formula  symmetry  system  method  remark  result
O1 Zn1  No. 186  shear displacement of 1/3[1-100] across the (0001) slip plane, glide-set plane, p-type with a carrier density of 2×10²⁰ cm^-3  HSE06 on r2SCAN geometries  not checked against measurements  unstable stacking fault energy γ_usf with relaxation only normal to the slip plane 1006 mJ/m²; generalised stacking fault energy at complete slip, with relaxation restricted to the normal direction 80.8 mJ/m²
adsorbate-free (111) surface of CoSi2 with Si/Co/Si as its top three atomic layers  -  intact adsorbed NH, adsorption density 0.91 nm⁻²  r2SCAN on r2SCAN+rVV10 geometries  a bond of the surface opens  work function Φ of the adsorbate/substrate system 4.86 eV